Computed values

| Compound | Space group | Case | Method | Remark | κ_L at 300 K with 1 × 10¹⁷ defects/cm³ [W/m·K] | k_L (300 K, defect conc. 1e18 cm⁻³) [W/m·K] | Lattice thermal conductivity (LTC) with 1 × 10^19 defects/cm^3 at T = 300 K [W/m·K] | Phononic thermal conductivity at 300 K with 1 × 10²⁰ defects per cubic centimeter [W/m·K] |
|---|---|---|---|---|---|---|---|---|
| 4H-SiC | #186 | fluorine-for-carbon substitution, 4H polytype, off-center F on the hexagonal C site, charge state -1, free-carrier scattering neglected, directionally averaged | r2SCAN + T-matrix and Boltzmann transport | this method missed its lab check on dopants that give free carriers; the defect's scattering is probably a little low | 427 | 410 | 319 | 165 |